{"compound": "CdSnI3Br", "space_group": "Cm", "system": "freestanding sheet, thickness 1 layer", "method": "PBE0@PBE", "remark": "doubtful", "CBM depth below vacuum [eV]": 3.33}
{"compound": "InGaS2", "space_group": "R3m", "system": "sheet, 1 layer", "method": "LDA", "remark": "doubtful", "CBM depth below vacuum [eV]": 4.76}
{"compound": "In2AlP2As", "space_group": "P3m1", "system": "(11-20) surface, d_slab = 4.1 Å", "method": "SCAN", "CBM depth below vacuum [eV]": 3.63}
{"compound": "CuPt-ordered In0.5Ga0.5As", "system": "(11-20) surface, d_slab = 10.4 Å", "method": "PBEsol", "CBM depth below vacuum [eV]": 4.17}